Simulation summary

## ScInF₆ [R-3, rhombohedral], carriers: electrons
a calculation of masses (PBEsol's bands fitted to HSE06's, without spin-orbit coupling) results
least vertical distance from the electrons' band to the next, near its edge, in HSE06: 1.35 eV